crystal & case & method & remark & nearest-neighbor distance of the projectile at t = 161.1 fs [Å] & nearest-neighbor distance of the projectile at t = 173.1 fs [Å] & nearest-neighbor distance of the projectile at t = 245.1 fs [Å] & nearest-neighbor distance of the projectile at t = 281.1 fs [Å] & nearest-neighbor distance of the projectile at t = 317.1 fs [Å] & nearest-neighbor distance of the projectile at t = 389.1 fs [Å] \\
\hline
bare Pt(111) & one impact of a neutral 4 eV Xe atom, incident at 45° from the normal, on a line that passes 1.08 Å from Pt at the top and 1.87 Å from Pt at the top, slab at 0 K, depths below the host's highest atom, negative above it & r²SCAN molecular dynamics & one trajectory, not a mean & 2.41 & 2.43 & 3.30 & 3.55 & 3.81 & 4.65 \\